crystal  symmetry  functional  density of states within about 0.2 eV of the Fermi level [states/eV per atom]  spin polarisation near the Fermi level [%]  largest spin moment on one atom [μB]
Fe2Ir3Zn  P4/mmm  LDA  0.939  2.27  1.691